With LAK on r²SCAN geometries, we obtain for an O atom (bonded to 1 Ga and 2 Zn; 2.43 Å from the defect) at an O vacancy (charge +2; the missing O was bonded to 2 Ga and 1 Zn; nearest metals Ga at 1.8 Å, Ga at 2.0 Å, Zn at 2.3 Å, Zn at 3.0 Å and Zn at 3.7 Å) in reduced-density amorphous InGaZnO4 (ρ = 5.24 g cm⁻³) (remark: such values missed their lab check; a learned potential made the glass; includes a lasting rearrangement of the glass) a quadrupole coupling C_Q of ¹⁷O of -4.82 MHz.